Simulation summary

formula, case, functional, remark, dissociation energy at 0 K [eV]
the gas-phase dissociation GaH2(OH)⁺ → GaH2⁺ + OH, -, ωB97M-V//ωB97X-D3(BJ), not checked against measurements, 1.09
gas-phase dissociation Ge(CH2SiMe3)Cl3⁻ → Ge(CH2SiMe3)Cl2⁻ + Cl, -, ωB97M-V//ωB97X-D3(BJ), not checked against measurements, 2.34
gas-phase dissociation Y(vinyl)Cl2⁻ → Y(vinyl)Cl + Cl⁻, -, ωB97M-V//ωB97X-D3(BJ), not checked against measurements, 2.82
the gas-phase dissociation MgBr2⁺ → MgBr + Br⁺, -, ωB97M-V//ωB97X-D3(BJ), not checked against measurements, 5.41
gas-phase fragmentation [CH2CHO]⁺ (rearranged structure) → H⁺ + CHCHO, parent molecule: vinoxy radical, ωB97M-V//ωB97X-D3(BJ), "not checked against measurements; a species has a lower, rearranged form", 9.11
gas-phase reaction CFBr2I⁻ → CFBrI + Br⁻, -, ωB97M-V//ωB97X-D3(BJ), not checked against measurements, 0.90
gas-phase dissociation MoMeCl5⁻ → MoCl5 + CH3⁻, -, ωB97M-V//ωB97X-D3(BJ), not checked against measurements; far from the other functionals, 4.76
gas-phase dissociation C2H3F⁺ → CH2=CF⁺ + H, parent molecule: fluoroethylene, ωB97M-V//ωB97X-D3(BJ), not checked against measurements, 3.35
the gas-phase dissociation InCl2(OSiMe3)⁻ → InCl2 + OSiMe3⁻, -, ωB97M-V//ωB97X-D3(BJ), not checked against measurements, 3.07
removal of one neutral fluorine atom from gaseous CF2⁻ to leave CF⁻, -, ωB97M-V//ωB97X-D3(BJ), not checked against measurements, 5.07
the gas-phase dissociation GeH2MeCl⁻ → GeHMeCl⁻ + H, -, ωB97M-V//ωB97X-D3(BJ), not checked against measurements; the ion is at best metastable; a dipole-bound anion wouldn't show in this basis, 1.32
gas-phase dissociation EtOH⁺ → CH2OH⁺ + CH3, parent molecule: ethanol, ωB97M-V//ωB97X-D3(BJ), not checked against measurements, 0.98